DFT results

## EuZnAlO4 (R3m, no. 160)
r2SCAN results
crystallographic density D_x: 5.97 g/cm^3
decomposition energy (negative if stable): 139 meV atom⁻¹
cohesive energy: 5.34 eV/atom

## manganic sulfate (Mn2(SO4)3) (P-1, no. 2)
r2SCAN+U results
crystallographic density D_x: 3.04 g/cm^3
measured: Mn2(SO4)3 (hexagonal, R-3): density = 3.24 g/cm³

## (SCl2)(POCl3) (C2/m, no. 12)
r2SCAN+D4 results
crystallographic density D_x: 1.98 g/cm^3
decomposition energy (negative if stable): 46 meV atom⁻¹

## Mg2GaO2(BO3) (P2/m, no. 10)
r2SCAN results
crystallographic density D_x: 4.06 g/cm^3
cohesive energy: 5.59 eV/atom